First-principles data

An ordered monolayer of the phosphonic acid C11H25O4P (R-PO(OH)2 → RPO3H* + ½ H2, R = 11-hydroxyundecyl) on bare Co(0001) (4.76 molecules per nm², 1 per cell) was studied in rev-vdW-DF2 (remark: not checked against measurements; uncertain by about 0.2 μB), where its FM slab spin moment difference, coated minus uncoated equals 0.0 μB per molecule.